Calculated properties

formula  case  method  remark  result
one excess H2O in molecular or dissociated (2 OH) form in a-InGaZnO4 with its density lowered to 4.75 g/cm³  at a site beside a void where it rests at charge 0 as two hydroxyls, with O bonded to Zn at 2.03 Å, Zn at 2.07 Å, In at 2.20 Å, and O bonded to Zn at 1.95 Å, In at 2.19 Å, Fermi level at the conduction band minimum, against water vapour  HSE06 (relaxed in HSE06)  a learned potential made the glass; not checked against measurements, and a related check on crystals missed; without dispersion; one site in one model; includes a lasting rearrangement of the glass  formation energy at charge 0 -1.43 eV
amorphous SiO2 with 4.1×10¹⁴ OH/cm²  reaction [CHO2]* + HfCp(NMe2)3 → NMe2* + [CHO2]Hf(C5H5)(NMe2)2 (HfCp(NMe2)3 = (cyclopentadienyl)tris(dimethylamido)hafnium) at a full inhibitor layer of HCOOH (bound by HCOOH + OH* → CHO2* + H2O; 4.1 per nm²), less one molecule per cell,, 1.45 nm² cell  HSE06-D3(BJ)//r2SCAN+rVV10  not checked against measurements; one patch of a glass that a learned potential made; the separated products may be too high; the slab has a lower form  E(separated products) − E(separated reactants) -0.71 eV